Calculations on Al4As3Sb (I212121) with WC yield an energy of formation of -0.36 eV per atom.

Calculations on Ba4Sn3O10 (I4/mmm) with SevenNet-0 (machine-learned potential) yield an energy of formation of -2.29 eV per atom.

Calculations on Sc4AuAg2In (R-3m) with PET-OMAD-S (machine-learned potential) yield an energy of formation of -0.51 eV per atom.

With PBEsol, we obtain for Cd2Sn2Se3Te (P4mm) an energy of formation of -0.39 eV per atom.

With PET-OMAD-S (machine-learned potential), we obtain for MgZnSn2Sb4 (I-4) an energy of formation of -0.05 eV per atom.

Calculations on Nb2Cu3Al (P63/mmc) with MACE-MPA-0 (machine-learned potential) yield an energy of formation of -0.13 eV per atom.

With HSE06, we obtain for Mo3Pt5 (P4/mmm) an energy of formation of -0.34 eV per atom.

Calculations on PbSn4ZnSe6 (P2/m) with PET-OMat-S (machine-learned potential) yield an energy of formation of -0.43 eV per atom.

With r²SCAN, we obtain for Ta2TiVO8 (Cmmm) an energy of formation of -3.03 eV per atom.

With SCAN, we obtain for Ta7NbC4 (Pm) (remark: doubtful: it includes the strain energy of another functional's geometry) an energy of formation of -0.61 eV per atom.

With MACE-MPA-0 (machine-learned potential), we obtain for LaHfNO2 (Pmma) an energy of formation of -2.85 eV per atom.

With PBEsol, we obtain for Bi2SeO6 (Cmce) an energy of formation of -1.00 eV per atom.

With PBEsol, we obtain for RePt2 (I41/amd) an energy of formation of -0.04 eV per atom.

Calculations on CsLaS2 (P63/mmc) with r²SCAN yield an energy of formation of -2.20 eV per atom.

Experiment gives Ni2P (P-62m) a formation enthalpy of -44 kcal/mol, or -0.636 eV/atom (298 K). With SCAN, we obtain for Ni2P (I4/mcm) (remark: doubtful: it includes the strain energy of another functional's geometry) an energy of formation of -0.27 eV per atom.

Calculations on Au2InSn (Pmmn) (initial structure: P21/m) with r²SCAN yield an energy of formation of -0.22 eV per atom.

With TM, we obtain for NiPtSi4 (P21212) an energy of formation of -0.37 eV per atom.

With HSE06, we obtain for Sr4Ir4Ga2SiGe (I4mm) (remark: doubtful: it includes the strain energy of another functional's geometry) an energy of formation of -0.69 eV per atom.

Calculations on GeSb2Se2Te2 (R-3m) with WC (remark: doubtful: it includes the strain energy of another functional's geometry) yield an energy of formation of -0.01 eV per atom.

Calculations on Rh2In3 (P-3m1) with MACE-MPA-0 (machine-learned potential) yield an energy of formation of -0.39 eV per atom.

With PET-OMat-S (machine-learned potential), we obtain for Co5Pd2Ni (R3m) an energy of formation of 0.07 eV per atom.

With LAK, we obtain for TiMoGe4 (F222) (remark: doubtful: it includes the strain energy of another functional's geometry) an energy of formation of -0.10 eV per atom.

Calculations on Cs2AuAs (Cmcm) with LDA (remark: doubtful: it includes the strain energy of another functional's geometry) yield an energy of formation of -0.50 eV per atom.

Calculations on W4IrPt3 (Fmm2) with vdW-DF-cx (remark: doubtful: it includes the strain energy of another functional's geometry) yield an energy of formation of -0.28 eV per atom.